Calculated properties

1. alpha-aluminium oxide, magnesium–magnesium defect pair (Mg_Al–Mg_Al), charge -1, spin 1/2, about C1 symmetry, nucleus: Al with 6 O at 1.83 to 2.01 Å, 1.83 Å from the atom with the most spin: HSE06 hybrid DFT (remark: the isotropic part lacks core polarization) ²⁷Al isotropic hyperfine coupling constant -24.9 MHz, b(²⁷Al) = (A∥ − A_iso)/2 1.12 MHz
2. aluminium nitride (AlN), silver replacing aluminum (Ag_Al), charge 0, spin 1, about C1 symmetry, nucleus: Al with 4 N at 1.87 to 1.89 Å, 1.87 Å from the atom with the most spin, the higher in axial coupling's size of 2 such: PBEsol on HSE06 geometries (remark: the isotropic part lacks core polarization) ²⁷Al isotropic hyperfine coupling constant -7.72 MHz, b(²⁷Al) = (A∥ − A_iso)/2 0.47 MHz